At the r2SCAN level, an In atom (bonded to 5 O at 2.02 to 2.19 Å) in low-density a-InGaZnO4 (ρ = 5.24 g/cm³) (quenched structure 8, no defects) (remark: such values missed their lab check, which had only other elements; a learned potential made the glass) shows a ¹¹⁵In nuclear quadrupole coupling constant (C_Q) of -231 MHz and a quadrupole asymmetry parameter η of 0.19.